crystal & space group & case & method & remark & activation energy of diffusion at a fixed vacancy concentration [eV] \\
\hline
WSi$_2$ & I4/mmm, tetragonal & Li diffusion by exchange with a vacancy, substituting for Si, as a complex with a vacant Si site & PBEsol on r²SCAN geometries & the same calculation in r2SCAN missed its lab check; may not be converged with the cell's size & 0.86 \\
Ta$_2$N & P$\bar{3}$1m, trigonal & Ru diffusion by exchange with a vacancy, substituting for Ta, as a complex with a vacant Ta site & DFT-r2SCAN & this method missed its lab check & 2.83 \\
RuAl & Pm-3m & Ag migration by the vacancy mechanism, on Ru's site, paired with a vacancy of Ru & DFT-r2SCAN & this method missed its lab check; an upper bound & 2.12 \\
TiC & Fm-3m & W migration by the vacancy mechanism, on Ti's site, paired with a vacancy of Ti & PBEsol on r²SCAN geometries & the same calculation in r2SCAN missed its lab check; a lower, disordered structure isn't counted; a lower path may be missing & 5.79 \\